crystal; space group; case; theory; remark; result; expt.
tetragonal UCo2Ge2; I4/mmm, no. 139; biaxially strained by +2.4% in the (001) plane, cell otherwise fixed; DFT (PBEsol); -; lowest optical phonon at the zone centre (negative if imaginary) 87.05 cm⁻¹; -
MgRhF6; P3; -; DFT (r2SCAN); -; "density of states within about 0.4 eV of the Fermi level 0.524 states/eV per atom; spin polarisation near the Fermi level -60.81 %; largest spin moment on one atom 0.917 μB; energy relative to the R-3 order 70.41 meV/atom"; -
monoclinic Sn2H2Cl4; P21/c, no. 14; at 0.5 GPa; r2SCAN+rVV10; -; hole mass (harmonic mean over directions) 1.904 m_e; -
orthorhombic Mn2HfMoO8; Cmmm, no. 65; -; hybrid DFT (HSE06); -; net moment 0.7 μB/atom; -
monoclinic Ag2Au6InSb; C2, no. 5; -; hybrid DFT (HSE06); -; calculated band gap 0.0 eV; -
tetragonal Hf3VCo4; P4/mmm, no. 123; biaxially strained by +2% in the (001) plane, cell otherwise fixed; SevenNet-l3i5 (machine-learned potential); -; "energy relative to the unstrained cell 13.49 meV/atom; mean in-plane stress, positive in tension 6.908 GPa"; -
rhombohedral Li7SbO6; R3, no. 146; -; DFT (PBEsol); doubtful; hole mass (harmonic mean over directions) 4.544 m_e; -
tetragonal K3NbO8; I-42m, no. 121; -; DFT (r2SCAN); -; volume 15 Å³/atom; -
Cu2ZnSnS4; I-42m; +1.5% uniaxial strain along [110]; DFT (LDA); doubtful: the gap is so narrow that the bands may be crossed or inverted; calculated smallest direct gap 0.098 eV; -
PbSn2Mg2Te5; I4mm; -; evGW0@r2SCAN; -; calculated band gap 0.6 eV; -
post-aragonite CaCO3; Pmmn; at 8 GPa; HSE06+BSE; -; "binding energy of the lowest direct exciton 1.714 eV; energy of the lowest bright exciton 5.826 eV; refractive index at 589 nm with excitons 1.871"; CaCO3 (calcite) at ambient pressure: refractive index = 1.658 (at 589 nm, one index of a birefringent crystal)
tetragonal CuIn3Sb2Se2; P-4m2, no. 115; same cell size and shape as CuIn3Sb2Te2; PBE0; doubtful: the run may have ended in a false, metastable or unconverged electronic or spin state; calculated band gap 0.0 eV; -